formula & symmetry & functional & atomic volume [Å^3/atom] \\
\hline
ordered Ta$_{0.625}$Nb$_{0.375}$ & P4/mmm, No. 123 & PET-OMAD-S (machine-learned potential) & 17.6 \\